Computed values

With hybrid DFT (HSE06), we obtain for the C–vacancy complex (CN–VN) in c-boron nitride (charge +1, spin 1/2, about Cs symmetry, nucleus: B with 3 N at 1.50 Å, with the most spin) a ¹¹B nuclear quadrupole coupling eQV_zz/h of 3.25 MHz, a quadrupole asymmetry parameter of 0.00, a ∫(ρ↑ − ρ↓) dV over the atom's Voronoi cell of 0.233 electrons, an atomic s spin population ρs (PAW sphere) of 0.009 electrons and a p-orbital spin population in the atom's PAW sphere of 0.094 electrons.